r2SCAN meta-GGA gives InB₃N₃P (Amm2, no. 38) (at 2 GPa) a DOS near EF (about ±0.2 eV) of 0.310 states/eV per atom. LAK gives zirconium monogermanide (ZrGe) (P6₃/mmc, no. 194) (input structure: wurtzite (B4)) (remark: doubtful: it includes the strain energy of another functional's geometry) a ΔEf of -0.37 eV per atom.